## Ag4Mg4Ba3 in Immm
r2SCAN results
unscreened Drude plasma energy: 3.11 eV
smallest eigenvalue of the unscreened plasma frequency tensor: 2.50 eV
lowest plasmon energy: 8.22 eV
quasi-static Q_LSPR (−ε_1/ε_2) at 633 nm: 0.91
solar absorptance at zero transmittance: 31 %
T_lum (film thickness 10 nm): 39 %

## Zn11IrHf in C2/m
r2SCAN results
unscreened Drude plasma energy: 4.25 eV
smallest eigenvalue of the unscreened plasma frequency tensor: 3.90 eV
lowest plasmon energy: 13.86 eV
quasi-static Q_LSPR (−ε_1/ε_2) at 633 nm: 0.20
solar absorptance at zero transmittance: 37 %
T_lum (film thickness 10 nm): 24 %